rev-vdW-DF2 gives substitutional Pt at a lattice site 4.0 Å below the stepped Mo(321) surface (remark: this method missed its lab check on pure metals) a formation energy of substitutional Pt on the Mo site (referenced to the elemental solids) of 0.27 eV.
harmonic transition-state theory on r²SCAN+rVV10//rev-vdW-DF2 predicts that the reaction Ru(tmm)(CO)3* → Ru(CH2C(CH)CH2)(CO)3* + H* on Ru(0001) precovered with 1.9 tmm per nm² (1.59 nm² cell, tmm: trimethylenemethane) (remark: the same calculation in rev-vdW-DF2 missed its lab check on clean surfaces' barriers; may be too fast, as any rise to the separated fragments isn't counted) has a log10 of the forward rate constant in s⁻¹ at 200 °C of 9.1, a log10 of the forward rate constant in s⁻¹ at 300 °C of 9.8, a log10 of the forward rate constant in s⁻¹ at 400 °C of 10.3 and a base-10 logarithm of the reaction probability per incident gas molecule at 300 °C, if not blocked by the layer of 0.0.